Computed values

Compound & Space group & Case & Theory & Result \\
\hline
Zn$_2$Cd$_3$S$_4$Te & Imm2, no. 44 & - & M06-HF & computed widest band gap in the vicinity of the Fermi level 6.102 eV; computed ε(lowest unoccupied) − ε(highest occupied) 6.102 eV \\
AgCu8In3 & Cm & neutral In vacancy (next to 1 Ag, 12 Cu and 3 In), 36-atom cell & PBEsol & near-Fermi-level density of states (DOS, window half-width ≈ 0.4 eV) 0.361 states/eV per atom \\